- Ru$_6$MoCr [P-6m2, hexagonal]: DFT-HSE06 average volume per atom 13.3 A^3/atom
- AuCuCs$_2$C$_4$ [P4/mmm, tetragonal]: PET-MAD-S 1.6+D3(BJ) (machine-learned potential) minimum optical phonon frequency ω$_{min}$ at the Γ point (imaginary modes negative) 15.94 cm^-1
- AlCo$_3$Sc$_2$ [P6$_3$/mmc, hexagonal], lattice fixed to that of Sc$_2$Co$_3$In: PBEsol+DMFT largest local d moment surviving at long times in the paramagnet 0.589 Bohr magnetons, largest unscreened (instantaneous) d-shell local moment 1.542 Bohr magnetons, ratio of the quasiparticle effective mass to the band mass 1.804
- Ru$_5$FeSi$_4$ [P4/mmm, tetragonal]: AM05 (remark: not the ground state; doubtful: it includes the strain energy of another functional's geometry) ΔH$_f$ -0.60 eV/atom
- Ba2BiNbO6 [P-1]: DFT (LDA) (remark: doubtful: it includes the strain energy of another functional's geometry) ΔH$_f$ -3.00 eV/atom
- Sn$_3$HfTeS$_7$ [Pm, monoclinic]: r²SCAN+D3(BJ) ⟨d⟩ from the Hf site to its 6 NNs 2.553 Å
- MgAl2Te4 [Ama2], on the lattice of MgGa2Te4: MACE-MPA-0 (machine-learned potential) bulk modulus B$_0$ 30 GPa
- WGa$_3$Sc$_3$O$_{12}$ [R3, rhombohedral]: DFT-r2SCAN computed smallest valence-to-conduction band gap at the same k-point 3.800 eV